{"compound": "Pd₅Ag₂Te", "space_group": "No. 107", "system": "Se on the Te site, 1 out of 4", "method": "HSE06", "remark": "doubtful: it includes the strain energy of another functional's geometry", "substitution energy [eV]": 0.9}
{"compound": "hexagonal Mn3Ge", "space_group": "P63/mmc", "system": "W substituting for Ge, 1 in 6", "method": "r2SCAN", "substitution energy [eV]": 2.0}
{"compound": "ordered Hg₀.₅Zn₀.₅Se₀.₅Te₀.₅", "space_group": "No. 115", "system": "Ga on the Zn site (next to 4 Se), 1 out of 8", "method": "HSE06", "remark": "doubtful: it includes the strain energy of another functional's geometry", "substitution energy [eV]": 1.2}
{"compound": "CdI2-type palladium ditelluride", "system": "Ga on the Pd site, 1 out of 9", "method": "HSE06", "substitution energy [eV]": 0.9}